ZrTaNb2N4 (P3m1) was studied in DFT-LDA (remark: doubtful: it includes the strain energy of another functional's geometry), where its E_f equals -1.90 eV atom⁻¹. rhombohedral KCu4As2 (potassium copper arsenide) (#166) was studied in DFT (PBEsol), where its mean density of states in a window of roughly ±0.2 eV centred on E_F equals 0.285 states/eV per atom. Within DFT (PBE), Ga3AlPAs3 (Amm2) is found to have a unit cell dimension a of 4.022 Å, a unit-cell parameter b of 8.039 Å, a c lattice constant of 11.36 Å, a crystal density of 4.449 g/cm³, an avg. NN distance r_NN of 2.437 Å and a shortest Al–neighbor distance in the first coordination shell of 2.456 Å. Within MS2, monoclinic MoIrGe2 (molybdenum iridium germanide) (#4) (biaxially strained by -2.4% in the (001) plane) is found to have a mean density of states in a window of roughly ±0.2 eV centred on E_F of 0.567 states/eV per atom. Within DFT (PBEsol), cubic intermetallic Al3Ni (#221) is found to have a single-crystal elastic constant C44 of 39.67 GPa, a Poisson's ratio (Voigt–Reuss–Hill average) of 0.339, an isotropic aggregate V_P of 6.784 km s⁻¹, a S-wave velocity of the polycrystalline material of 3.347 km s⁻¹ and a θ_D from the mean sound velocity of 467.4 K. Within GFN1-xTB (tight binding), B4N2AsP (P1) (+1% uniaxial strain along [001]) is found to have a mean density of states in a window of roughly ±0.2 eV centred on E_F of 0.216 states/eV per atom, an E_strain of 0.579 meV atom⁻¹ and a uniaxial stress σ (positive in tension) of 1.787 GPa. Within DFT (PBE), rhombohedral ScBiAl2O6 (scandium bismuth aluminum oxide) (#146) (biaxially strained by +3% in the (0001) plane) is found to have a m_e* of 0.65 mₑ. orthorhombic Cu3ZnO4 (copper zinc oxide) (#25) was studied in SevenNet-l3i5 (machine-learned potential), where its isotropic shear modulus μ (Hill approximation) equals 32.00 GPa and its VRH-averaged elastic modulus E equals 86.50 GPa. h-ScN (P63/mmc) was studied in PW91, where its calculated E_g (direct) equals 1.141 eV. Experiment gives ScN (rock-salt, Fm-3m) a smallest direct gap of 2.1 eV. Sn3Ge4SeTe6 (Cm) was studied in DFT (PBEsol), where its atomic volume equals 27.6 Å³ per atom. tetragonal Ag4 Cl3 F1 (#123) ((110) biaxial strain, ε_∥ = +1%, ε_⊥ = 0) was studied in DFT (PBEsol), where its avg. NN distance r_NN equals 2.500 Å, its shortest F–neighbor distance in the first coordination shell equals 2.380 Å and its first-shell F bond distance (max.) equals 2.380 Å. In3NPAs (Cm) (+1.6% uniaxial strain along [001]) was studied in PET-OMAD-S (machine-learned potential), where its E_strain equals 0.909 meV atom⁻¹ and its uniaxial stress σ (positive in tension) equals 0.813 GPa. 4H-Au (P63/mmc) (-1.5% uniaxial strain along [0001]) was studied in DFT (PBEsol), where its unit cell dimension a equals 2.908 Å, its c lattice constant equals 9.431 Å, its crystal density equals 18.95 g/cm³, its avg. NN distance r_NN equals 2.894 Å, its shortest Au–neighbor distance in the first coordination shell equals 2.894 Å and its first-shell Au bond distance (max.) equals 2.908 Å. As measured, unstrained Au (native gold, Fm-3m) has a density of 19.3 g/cm³. Within r2SCAN meta-GGA, bcc Fe (#229) is found to have a mean density of states in a window of roughly ±0.2 eV centred on E_F of 0.734 states/eV per atom, a mean carrier speed at the Fermi energy of 4.418 10⁵ m/s, a spin polarization near the Fermi level of -67.15 % and a maximum atom-resolved spin moment of 2.661 Bohr magnetons. As measured, it has an ordered moment of 2.18 μB (for Fe, spin moment, 3d plus 4s, neutron diffraction). Within DFT (PBEsol), trigonal As1 Ga6 N5 (#157) (biaxially strained by -1.2% in the (0001) plane) is found to have an atomic volume of 12.6 Å³ per atom. Within DFT (PBE), wurtzite AlSb is found to have an isotropic shear modulus μ (Hill approximation) of 28.18 GPa, a VRH-averaged elastic modulus E of 71.04 GPa, a single-crystal elastic constant C11 of 90.82 GPa, a single-crystal elastic constant C12 of 33.09 GPa and a single-crystal elastic constant C13 of 23.13 GPa. In experiments on AlSb (zincblende, F-43m), the shear modulus is 31.1 GPa (isotropic polycrystal average) and the Young's modulus is 79.4 GPa (isotropic polycrystal average).